Within DFT (LDA), ordered Mg0.5Zn0.5Se [P3m1] (P3m1 order with 12% unlike pairs) is found to have a mean atomic volume of 23.5 A^3/atom. Within MACE-MPA-0 (machine-learned potential), Sc2PI3 [P4/mmm] (remark: without LO-TO splitting) is found to have a highest phonon wavenumber at q = 0 (without LO–TO splitting) of 233 cm^-1. Within PET-MAD-S 1.6 (machine-learned potential), BiLiRb2Cl6 [P4/mmm] is found to have a heat of formation of -1.76 eV per atom. Within DFT-r2SCAN, ordered Sn0.75Ge0.25Se [P4/mmm] is found to have a heat of formation of -0.32 eV per atom. WTaO4 [Pmn2_1] was studied in DFT-PBEsol, where its density equals 10.50 g/cc, its mean nearest-neighbour distance equals 1.986 Å, its a equals 2.762 Å, its unit cell dimension b equals 9.913 Å, its lattice parameter c equals 4.953 Å and its average distance from the W site to its 6 nearest neighbors equals 2.020 Å. Within DFT-r2SCAN, TaS2 [Pa-3] is found to have a theoretical VBM–CBM gap of 0.00 eV. ordered Ge0.25Si0.75O2 [P2/m] (+1% biaxial strain in the (001) plane) was studied in HSE06@PBE, where its theoretical Eg (direct) equals 5.309 eV. ordered Sn0.25Ge0.75 [P-4m2] (-1% biaxial strain in the (100) plane) was studied in DFT-PBE (remark: without LO-TO splitting), where its highest phonon wavenumber at q = 0 (without LO–TO splitting) equals 247 cm^-1. ScLuO3 [P3m1] was studied in DFT-PBE (remark: doubtful: the cell is unstable against strain in DFT), where its elastic tensor component C11 equals 265.8 GPa, its elastic tensor component C12 equals 153.7 GPa, its elastic tensor component C13 equals 104.8 GPa, its elastic tensor component C33 equals 178.8 GPa and its elastic tensor component C44 equals 79.32 GPa. Within PET-OMat-S (machine-learned potential), Pb4C3Ge [P-4m2] is found to have an isotropic shear modulus μ (Hill approximation) of 30.08 GPa, a Hill-averaged Young's modulus of 77.93 GPa, an elastic tensor component C11 of 109.9 GPa, an elastic tensor component C12 of 33.41 GPa, an elastic tensor component C13 of 49.79 GPa and an elastic tensor component C33 of 86.36 GPa. Within DFT-PBE, Pt3PO4F3 [R3] is found to have a mean atomic volume of 16.3 A^3/atom. CuPt-ordered InP0.5As0.5 (+2% biaxial strain in the (0001) plane, other dimensions held) was studied in GFN1-xTB (tight binding), where its strain-induced change in total energy equals 8.851 meV/atom and its mean in-plane stress σ∥ (positive = tensile) equals 2.498 GPa.